At the PW91 level, InAlPAs (space group Pm) shows a computed band gap of 1.1 eV.
At the LDA level, LaYSc2O6 (space group P-3m1) shows a computed band gap of 3.1 eV.